Formula	Symmetry	Case	Method	Remark	Result
a-Si3N4 surface at coverages of 4.3 nm⁻² for NH2 and 4.3 nm⁻² for NH	-	etch step (*N)3Si(NH2) + H2O(g) → (*N)3Si(OH) + NH3(g) (H2O replacing NH2), at the Si that starts bonded to N at 1.73, N at 1.73, N at 1.79 and N at 1.79 Å, whose 1.73 Å bond breaks, 1.16 nm² cell	RPBE//r2SCAN+rVV10	not checked against measurements; its edge-sharing tetrahedra may be unusually reactive; one patch of a glass that a learned potential made; one site of one small amorphous model; the surface is metastable, as it has a lower form	ΔE (separated reactants → separated products) -0.60 eV; energy of the adsorbed products relative to the separated reactants -0.56 eV; desorption energy of the gas-phase product -0.04 eV
amorphous InGaZnO4	-	Ga atom (with a share of the trapped electrons; neighbours O at 1.85, 1.88 and 1.94 Å; nearest metal In at 2.69 Å; 3.0 Å from the defect) at interstitial H (charge -1; as a hydroxyl; nearest metals Ga at 2.4 Å, Zn at 2.7 Å, In at 2.7 Å, Ga at 2.9 Å and Ga at 3.0 Å)	r2SCAN	such values missed their lab check; a learned potential made the glass; metals trap two of the electrons, and in HSE06 such forms are almost never as stable as charge +1; includes a lasting rearrangement of the glass	quadrupole interaction constant C_Q of the ⁷¹Ga nucleus 19.1 MHz; ηQ 0.43
RuAl(110) (clean surface)	-	surface Ru atom (bonded to 6 Al and 4 Ru, and to Cl of the adsorbate; 0.2 Å above the adsorbate-free surface's top heavy atom; one of 4 alike) beside intact adsorbed MoCl5, coverage 1.00 per nm²	PBEsol ΔSCF on r2SCAN+rVV10 geometries	its lab check passed, but had no case like this; its calibration, in a metal, may not carry over; at best metastable, as a reacted form is lower	Ru 3d5/2 core-level binding energy relative to EF (calibrated against one experimental peak) 278.99 eV
amorphous multicomponent oxide with In, Ga and Zn cations in a mole ratio of 1:1:4	-	Ga atom (bonded to 4 O; 2.73 Å from the defect) at interstitial H (charge +1; as a hydroxyl; nearest metals Zn at 2.3 Å, Ga at 2.4 Å, Ga at 2.7 Å, Zn at 2.8 Å and Zn at 3.2 Å)	r2SCAN	such values missed their lab check; a learned potential made the glass; includes a lasting rearrangement of the glass	quadrupole interaction constant C_Q of the ⁷¹Ga nucleus 32.7 MHz; ηQ 0.09
orthorhombic Pca2₁ HfO2	-	(001) film at -3% biaxial strain, uniform polarization reversal with the polar and spacer layers swapping roles	LDA	the same calculation in r2SCAN+rVV10 missed its lab check; real films switch at far lower fields	theoretical intrinsic coercivity from the steepest slope of the polarization-reversal path, forward 20.6 MV/cm; intrinsic coercive field for backward switching, from the steepest slope of the energy path 20.6 MV/cm
carborundum	#216	Sb_Si at the (110) APB, after sliding sideways from the ideal structure, charge +1	PBEsol on r2SCAN geometries	not checked against measurements; the reference site may not be converged	ΔE_seg (site adjacent to the fault plane, nearest position, negative = segregation favored) -0.563 eV
HCl adsorbate on a fluorinated m-ZrO2(-111) slab, 18.0 F atoms/nm²	-	coverage 0.75 per nm², intact	HSE06-D3//r2SCAN+rVV10	not checked against measurements; the surface is metastable, as it has a lower form; a bond of the surface opens	E_slab+ads − E_slab − E_ads,free -0.45 eV
intermetallic CuAl	#12	copper monovacancy, the 4i Cu site whose nearest neighbor is Al at 2.49 Å, cell with β = 125°	RPBE + dilute-defect thermodynamics	not checked against measurements	low-temperature effective formation energy at exact stoichiometry 0.36 eV
gas-phase dissociative electron attachment e⁻ + AuMe2 → AuMe⁻ + CH3	-	-	B2GP-PLYP-D3(BJ)//ωB97X-D3(BJ)	not checked against measurements	thermochemical threshold at 0 K 0.49 eV
reaction Ir(Cp)* → Ir* + (Cp)* on Si-terminated IrSi(011) (axes b < a < c)	-	-	RPBE//rev-vdW-DF2	this method puts whole depositions too far uphill	energy change of the surface reaction, each species adsorbed on its own 1.76 eV
gas-phase reaction CH3CH(CH3)NH2 → CH3CHCH2 + NH3	-	-	ωB97M(2)//PBE0-D3(BJ)	not checked against measurements	molar reaction enthalpy at 298 K 64.8 kJ mol⁻¹
AlMe2(OiPr) adsorbed on Si0.5Ge0.5(100)-(2×1), with one H on each dimer atom	-	coverage 0.82 per nm², intact	RPBE-D3//r2SCAN+rVV10	not checked against measurements; one random arrangement of the alloy; counts from the monomer, though the vapour can be largely dimers; at best metastable, as a reacted form is lower in r2SCAN+rVV10	E_slab+ads − E_slab − E_ads,free -0.54 eV
polar orthorhombic Hf0.5Zr0.5O2 (space group 29) with cation-site Sb at 18.8% and compensating O vacancies on 4.69% of the O sublattice	-	stress-free, one quasi-random Hf13Zr13Sb6O61 cell, uniform polarization reversal with oxygen crossing the cation planes, through Pbcm	HSE06 on r2SCAN+rVV10 geometries	-	calculated bandgap (at the transition state) 2.7 eV
reaction CCCC* → 2 C2* on Al-terminated θ-CuAl2(001)	-	-	rev-vdW-DF2	this method missed its lab check; the surface itself rearranges	intrinsic activation energy of the surface step, from the adsorbed reactant 1.16 eV
clean C54-TiSi2(001) surface	-	reaction Hacac → acac* + H* (by O-H scission; Hacac = acetylacetone (enol)), 1.57 nm² cell	RPBE//r2SCAN+rVV10	not checked against measurements; other bonds change too; the slab has a lower form	reaction energy from the separated reactants to the adsorbed products, with the surface annealed -1.30 eV
*Mo(NH)F + *H → *Mo(NH) + *HF over Mo/N-terminated β-phase Mo2N(001)	-	-	harmonic transition-state theory on optB88-vdW//rev-vdW-DF2	the same calculation in rev-vdW-DF2 missed its lab check on barriers; the barrier may be far too high, as the path may not begin at the reactant's lowest pose	log₁₀(k1/s⁻¹), forward step, per site with θ = 1 for each adsorbed reactant, T = 200 °C -16.1; log₁₀(k1/s⁻¹), forward step, per site with θ = 1 for each adsorbed reactant, T = 300 °C -10.9; log₁₀(k1/s⁻¹), forward step, per site with θ = 1 for each adsorbed reactant, T = 400 °C -7.2
wurtzite beryllium monoxide	#186	magnesium incorporated on the beryllium sublattice, charge -2, no free-carrier scattering, 1e20 defects/cm³, 300 K, relaxation-time approximation	PBEsol (partly with r2SCAN force constants) + T-matrix and Boltzmann transport	the same calculation in r2SCAN missed its lab check on dopants that give free carriers; the defect's scattering is probably a little low	frequency up to which the spectral thermal conductivity integrates to 50% of κ_lat 9.3 THz; mean free path below which phonons carry 50% of the heat 23 nm
amorphous InGa3Zn2O8 with an amorphous HfO2 overlayer	-	O atom (bonded to 3 Hf at 2.02 to 2.29 Å; 2.1 Å from the defect's centre; 5.6 Å into the amorphous HfO2 from the interface) at an O vacancy (charge +2; 5.8 Å into the amorphous HfO2 from the interface) in a stack	HSE06 ΔSCF	atoms' shifts narrowly missed their lab check; one small model of the interface	change in the same atom's O 1s binding energy on introducing the defect 0.60 eV
the gas-phase dissociative electron attachment e⁻ + TiOCl → TiCl⁻ + O	-	-	ωB97M-V//ωB97X-D3(BJ)	not checked against measurements	thermochemical threshold at 0 K 5.71 eV
CH3F adsorbed on the Ir(211) surface	-	-	rev-vdW-DF2	this method missed its lab check	chemisorption or physisorption energy (negative if bound) -0.34 eV; ΔEf (vs. CH4(g), HF(g), H2(g)) 0.78 eV
ordered InAs0.25P0.75	#215	interstitial sodium, an ordered alloy, with the pure elements as reservoirs	HSE06	a lower state may be missing; not checked against measurements	defect formation enthalpy with the Fermi energy at midgap 0.00 eV; energetically most favorable charge state, Fermi level halfway between VBM and CBM 1 e; defect formation energy of the +1 charge state for EF at the valence band edge -0.58 eV
aqueous reaction of H3PO4 with Si(NHSiH3)(NH2)2–NH2 (a molecular model of silicon nitride) to cleave the Si–N linkage	-	3 further explicit waters, etchant at 1 mol/L, associative path	LC-ωPBE-D3(BJ)/SMD//B3LYP-D4	this method missed its lab check; ωB97M-V's Si-N barriers are far below those from measured etch rates	overall free-energy barrier ΔG‡ (25 °C, largest climb from the reactants or any earlier minimum) 42.8 kJ mol⁻¹; base-10 logarithm of the per-bond Eyring rate in s⁻¹ at 25 °C and an etchant concentration of 1 mol L⁻¹ 5.3
amorphous multicomponent oxide with In, Ga and Zn cations in a mole ratio of 4:2:3	-	Ga atom (bonded to 4 O; 3.39 Å from the defect) at an O vacancy holding two H (charge +2; as one H on metal and a hydroxyl; the missing O was bonded to 4 In; nearest metals In at 2.1 Å, In at 2.3 Å, In at 2.6 Å, In at 2.6 Å and In at 3.3 Å)	HSE06 on r2SCAN geometries	such values missed their lab check; a learned potential made the glass	quadrupole interaction constant C_Q of the ⁷¹Ga nucleus 15.9 MHz
c-boron nitride	-	germanium incorporated on the boron sublattice, charge +1, no free-carrier scattering, 1e20 defects/cm³	r2SCAN + T-matrix and Boltzmann transport	this method missed its lab check on dopants that give free carriers; the defect's scattering is probably a little low	LTC at room temperature with the defect modelled solely by changes in interatomic force constants 597 W/(m K)
wurtzite GaN containing 16.7 at.% indium relative to total cations	-	(0001) film at -2% biaxial strain, one quasi-random Ga40In8N48 cell	r2SCAN	the same calculation in HSE06 missed its lab check	calculated bandgap (counting any defect levels) 1.8 eV
amorphous Ga-Zn-O with Ga:Zn = 1:2	-	O atom (bonded to 1 Ga and 2 Zn at 1.84 to 1.97 Å), defect-free, quenched sample 1	r2SCAN with semicore states	such values missed their lab check; a learned potential made the glass	¹⁷O quadrupolar coupling constant C_Q 4.10 MHz
tetragonal (P42/nmc) HfO2:In with In at a cation-site fraction of 18.8% and compensating V_O at an O-site fraction of 4.69%	-	stress-free, one quasi-random Hf26In6O61 cell	r2SCAN+rVV10	not checked against measurements; the tetragonal cell is distorted, and is tetragonal only on average	shortest lattice parameter of the pseudocubic cell 5.083 Å; length of the middle pseudocubic axis 5.100 Å; longest edge of the pseudocubic cell 5.105 Å
amorphous In-Ga-O with In:Ga = 3:1	-	O atom (of a hydroxyl; neighbours In at 2.19 Å (which has 6 O), In at 2.29 Å (6 O), In at 2.33 Å (6 O); H at 0.992 Å; 0.99 Å from the defect) at interstitial H (charge +1; as a hydroxyl; nearest metals In at 2.7 Å, In at 2.8 Å, In at 2.8 Å, In at 3.0 Å and In at 3.0 Å)	HSE06 ΔSCF on r2SCAN geometries	a learned potential made the glass; includes a lasting rearrangement of the glass; without the cell's charged background, about 0.2 eV higher per unit of positive charge	O 1s core-level shift (CLS) from the mean O binding energy in the pristine film 1.03 eV
Hf(NEtMe)4 adsorbed on Si(110), with one H on each top Si atom	-	coverage 0.60 per nm², intact	r2SCAN+rVV10	-	distortion energy of the surface on adsorption 0.01 eV; deformation energy of the adsorbate 0.06 eV; interaction term of the adsorption energy, with adsorbate and surface in their deformed geometries -0.73 eV; ΔEc,nl on adsorption (nonlocal dispersion term) -0.55 eV
Cl on Se's site in free-standing monolayer 1T-ZrSe2	-	-	r2SCAN+rVV10+SOC	a shallow level, mostly set by the cell's size; depends on the cell's size; such values missed their lab check	(+1/0) thermodynamic transition level above the valence band edge 0.53 eV; donor ionization energy (+1/0) 0.16 eV; defect level ε(+1/0) with respect to the vacuum level -5.31 eV
Al(110) slab, initially bare, with F surface coverage of 8.9 atoms per square nanometre	-	removal of one surface atom as AlF3(g), 0.90 nm² cell	RPBE//r2SCAN+rVV10	not checked against measurements; a rebuilt layer, which a real surface needn't reach; an upper bound	energy of removal at the most favourable site found, using surface ligands where any are needed 1.32 eV
interstitial O near the interface of amorphous HfO2 on amorphous InGaZn4O7	-	3.1 Å into the amorphous InGaZn4O7 from interface 1, bonded to 1 Ga + 1 In + 2 Zn at charge 0, bonded to 1 Ga + 1 In + 2 Zn at charge -2	HISS	one site in one model; the glass itself may hold the carrier; includes a wider rearrangement of the stack; the same calculation in HSE06 missed its lab check	ε(0/-2) − E_VBM, a-InGaZn4O7 2.50 eV